Calculated properties

## MnCoAlSi (F-43m)
optB88-vdW results
volume: 11 Å³ per atom